DFT results

LDA predicts that trigonal Cu₂ZnSnO₄ (P-3m1, no. 164) (-1.5% biaxial strain parallel to (0001)) has an electronic DOS in a window of about ±0.2 eV centered on the Fermi energy of 0.556 states/eV per atom.